Computed values

Ta₅VAu₂ (P-4m2) | MACE-MPA-0 (machine-learned potential) (remark: without LO-TO splitting) | highest phonon wavenumber at q = 0 (without LO–TO splitting) 129 cm⁻¹
VCu₃ (P6₃/mmc) | HSE06 hybrid DFT | electronic DOS in a window of about ±0.2 eV centered on the Fermi energy 0.442 states/eV per atom | highest spin moment of any atom 2.715 μ_B
Si₃As₄ (P-43m), -1.5% axial strain in the [111] direction | r2SCAN meta-GGA | minimum optical phonon frequency ω_min at the Γ point (imaginary modes negative) 102.3 cm⁻¹
PdPbI₆ (R-3m), (0001)-plane biaxial strain: +0.75% | DFT (PBEsol) | V/N 40.4 Å3/atom